Crystal & Space group & Method & Formation energy [eV per atom] \\
\hline
Ag2Ni & P-3m1 & WC & 0.21 \\
tetragonal MgGeS2 & P4/mmm & PET-OMat-S (machine-learned potential) & -0.79 \\